First-principles data

Cr2Te2BrCl in Pmm2, at 300 K by r²SCAN+rVV10 -> median v<sub>g</sub> of heat-carrying phonons along the κ<sub>max</sub> direction 1.8 km/s, median phonon lifetime (heat-carrying modes, κ<sub>max</sub> direction) 18 ps
EuBi<sub>2</sub>O<sub>4</sub>I in P4/mmm, no. 123, temp. 300 K by r²SCAN -> median group speed of heat-carrying modes in the direction of poorest heat conduction 1.5 km/s, κ-weighted median phonon lifetime for transport along the least conductive direction 40 ps
Ba<sub>3</sub>Sc<sub>2</sub>O<sub>5</sub>S in P4/mmm, no. 123, temp. 600 K by r²SCAN -> median v<sub>g</sub> of heat-carrying phonons along the κ<sub>max</sub> direction 2.3 km/s, median phonon lifetime (heat-carrying modes, κ<sub>max</sub> direction) 1.3 ps
AgAl5Te8 in P-42m, at 600 K by r²SCAN+rVV10 -> median v<sub>g</sub> of heat-carrying phonons along the κ<sub>max</sub> direction 1.1 km/s, median phonon lifetime (heat-carrying modes, κ<sub>max</sub> direction) 7.8 ps
Cs<sub>2</sub>MnSe<sub>2</sub> in Ibam, no. 72, temp. 300 K by r²SCAN+rVV10 -> median v<sub>g</sub> of heat-carrying phonons along the κ<sub>max</sub> direction 1.2 km/s, median phonon lifetime (heat-carrying modes, κ<sub>max</sub> direction) 5.2 ps
SrB<sub>2</sub>S<sub>4</sub> in Cccm, no. 66, temp. 300 K by r²SCAN -> median group speed of heat-carrying modes in the direction of poorest heat conduction 2.2 km/s, κ-weighted median phonon lifetime for transport along the least conductive direction 16 ps
TiP<sub>2</sub>S<sub>6</sub> in Fdd2, no. 43, temp. 600 K by r²SCAN -> median group speed of heat-carrying modes in the direction of poorest heat conduction 1.3 km/s, κ-weighted median phonon lifetime for transport along the least conductive direction 7.7 ps
Mo9Se11 in P63/m, at 600 K by r²SCAN -> median group speed of heat-carrying modes in the direction of poorest heat conduction 1.2 km/s, κ-weighted median phonon lifetime for transport along the least conductive direction 16 ps